compound	symmetry	case	functional	remark	M_tot per cell [μ_B]	highest spin magnetic moment among all atomic sites [μ_B]
smithsonite (zinc carbonate)	R3̄c	neutral V(Zn) center, 40-atom simulation cell	PBEsol	doubtful: the moment doesn't fit the electron count, so bands are partly filled on this k-mesh	1.812	0.095
SiGe	Cm	Co substituting for Si (site 4 of 6), 16.7% Co	PBE	doubtful	0.203	0.163